First-principles data

Q: What does HSE12s give for Sc3Ru3BP2 in P-62m?
A: The computed electronic band gap is 0.0 eV.

Q: What does HSE06 give for Hf2RuRh in Fm-3m?
A: The computed electronic band gap is 0.0 eV.